* alpha-quartz SiO2 (space group P3221), +1.6% biaxial strain in the (0001) plane, other dimensions held: PW91 calculated band gap 6.10 eV [expt.: unstrained SiO2 (quartz, P3121): band gap 9.0 eV (approximate)]
* orthorhombic ordered Hf0.5Zr0.5As2 (space group #31), biaxial ε∥ = +1.5%, (100) plane: LDA mean density of states in a window of roughly ±0.4 eV centred on EF 0.173 states/eV per atom, strain energy 5.863 meV per atom, average in-plane normal stress (+ tensile, − compressive) 3.570 GPa
* orthorhombic Hf2KTe6Y (space group #38): MACE-MPA-0 (machine-learned potential) atomic volume 36.9 Å^3/atom
* Bi3S2Sb3SeTe6, sheet, biaxial in-plane strain ε = +0.8%: LDA mean NN distance 2.911 Å, height difference Δz between the highest and lowest atoms 7.232 Å, shortest Sb–neighbor distance in the first coordination shell 2.966 Å, maximum first-shell Sb–neighbour separation r_max 3.127 Å